| formula | system | theory | remark | result |
|---|---|---|---|---|
| (-111)-oriented monoclinic HfO2 after surface hydroxylation (2.3 × 10¹⁴ terminal and 2.3 × 10¹⁴ bridging OH groups/cm²) | surface O atom (bonded to 3 Hf, and to Ti of the adsorbate; 1.3 Å below the adsorbate-free surface's top heavy atom) beside the adsorbed product of the step O-Ti(OiPr)3* + H2O → O-Ti(OH)(OiPr)2* + iPrOH (earlier: Ti(OiPr)4 binds at O-H and loses OiPr as iPrOH), coverage 0.76 per nm² | r2SCAN ΔSCF on r2SCAN+rVV10 geometries | its lab check passed, but had no case like this; the product may have lower forms | EB(O 1s) (adsorbate-free surface E_vac = 0, calibrated to one experimental line) 535.12 eV; ΔBE(O 1s) vs. the substrate peak -0.09 eV; O 1s CLS in the initial-state approximation, relative to the substrate peak -0.11 eV; O 1s XPS shift due to final-state effects, measured from the substrate's own peak 0.02 eV |
| clean (-111) face of ZrO2 in the monoclinic phase | O atom (in C12H10Co2O6; bonded to C; one of 4 alike) of reacted dicobalt hexacarbonyl tert-butylacetylene (rearranged), coverage 0.75 per nm² | r2SCAN ΔSCF on r2SCAN+rVV10 geometries | its lab check passed, but had no case like this; other products may be lower; less sure, as electrons probably drifted into a level that the hole pulls down | EB(O 1s) (adsorbate-free surface E_vac = 0, calibrated to one experimental line) 538.98 eV; ΔBE(O 1s) vs. the substrate peak 3.83 eV; O 1s XPS shift due to final-state effects, measured from the substrate's own peak 0.75 eV |
| α-cristobalite SiO2(101) slab with single (Q3) silanols at a coverage of 4.9 nm⁻² | O atom (in C2H6ClO3Si; bonded to O and Si) of the adsorbed product of the step O-SiMe2Cl* + O3 → O-SiMeCl(OOOMe)* (earlier: SiMe2Cl2 binds at O-H and loses Cl as HCl), coverage 0.61 per nm² | PBEsol ΔSCF on r2SCAN+rVV10 geometries | its lab check passed, but had no case like this; the product may have lower forms; less sure, as electrons probably drifted into a level that the hole pulls down | EB(O 1s) (adsorbate-free surface E_vac = 0, calibrated to one experimental line) 538.76 eV; ΔBE(O 1s) vs. the substrate peak 0.82 eV |
| hydroxylated wurtzite ZnO(0001), with 5.6 bridging OH per nm² | surface O atom (bonded to 2 H and Zn; donating an H bond to O; 0.6 Å above the adsorbate-free surface's top heavy atom) beside intact adsorbed acetylacetone (enol), coverage 0.92 per nm² | HSE06 ΔSCF on r2SCAN+rVV10 geometries | the slab has an unscreened polarization field; the slab's own field lowers the top's lines by roughly 0.2 eV against the substrate's; at best metastable, as a reacted form is lower; a bond of the surface opens | EB(O 1s) (adsorbate-free surface E_vac = 0, calibrated to one experimental line) 536.43 eV; ΔBE(O 1s) vs. the substrate peak 3.31 eV |